crystal; case; theory; remark; calculated thin-slab band gap including surface states before the reaction [eV]
a-SiO₂ slab with a surface OH concentration of 4.1 per nm²; "reaction O-H* + O-InCl2* → (O)2InCl* + HCl (later ligand exchange; following O-H* + InCl3 → O-InCl2* + HCl; the grafted In is bonded to one O and one OH of the surface), cell area 1.45 nm²"; r2SCAN+rVV10; one patch of a glass that a learned potential made; 5.16